Simulation summary

SevenNet-l3i5 (machine-learned potential) run on CaCdMo2O8 (space group I-4), -1% biaxial strain in the (100) plane finished: strain energy = 1.007 meV atom⁻¹, average in-plane stress (σxx + σyy)/2 (tensile > 0) = -1.207 GPa
PET-MAD-S 1.6 (machine-learned potential) run on Ru3Cu2NiAl6 (space group Cmmm), -2.4% uniaxial strain along [010] finished: strain energy = 6.990 meV atom⁻¹, uniaxial normal stress (compression negative) = -7.363 GPa
PET-OMat-S (machine-learned potential) run on HfMoCN (space group P3m1), (0001) plane strained biaxially by -1% finished: strain energy = 4.818 meV atom⁻¹, average in-plane stress (σxx + σyy)/2 (tensile > 0) = -6.910 GPa
PBE run on Ag11CuSn4 (space group Fmm2), (010) plane strained biaxially by -3% (remark: doubtful) finished: strain energy = 10.57 meV atom⁻¹
PET-OMat-S (machine-learned potential) run on K6ZnSe4 (space group P63mc), +0.75% biaxial strain in the (0001) plane finished: strain energy = 0.412 meV atom⁻¹, average in-plane stress (σxx + σyy)/2 (tensile > 0) = 0.256 GPa
MACE-MPA-0 (machine-learned potential) run on K3ClI2 (space group P-3m1), (11-20) plane strained biaxially by -1.2% finished: strain energy = 0.841 meV atom⁻¹, average in-plane stress (σxx + σyy)/2 (tensile > 0) = -0.276 GPa
SevenNet-0+D3(BJ) (machine-learned potential) run on KCdSb (space group P4/nmm), uniaxial strain ∥ [110]: +0.75% finished: strain energy = 0.101 meV atom⁻¹, uniaxial normal stress (compression negative) = 0.139 GPa
PET-OMAD-S (machine-learned potential) run on B2 NiAl, under uniaxial strain of +2% in the [111] direction, other dimensions fixed finished: strain energy = 4.174 meV atom⁻¹, uniaxial normal stress (compression negative) = 5.527 GPa
CHGNet 0.3.0 (machine-learned potential) run on Pr2CuO4 (space group I4/mmm), under uniaxial strain of -3% in the [100] direction, other dimensions fixed finished: strain energy = 8.642 meV atom⁻¹, uniaxial normal stress (compression negative) = -6.750 GPa
Stillinger-Weber (force field) run on CdHg2SeTe2 (space group P3m1), +1.8% [1-100]/[11-20] shear strain finished: strain energy = 0.621 meV atom⁻¹, shear component of the stress tensor = 0.353 GPa
MACE-MPA-0 (machine-learned potential) run on 39R-SiC, (11-20) plane strained biaxially by -1.5% finished: strain energy = 7.780 meV atom⁻¹, average in-plane stress (σxx + σyy)/2 (tensile > 0) = -8.054 GPa
SevenNet-l3i5+D3(BJ) (machine-learned potential) run on LiGaO2 (space group P4/mmm), -1.6% uniaxial strain along [001] finished: strain energy = 3.204 meV atom⁻¹, uniaxial normal stress (compression negative) = -7.807 GPa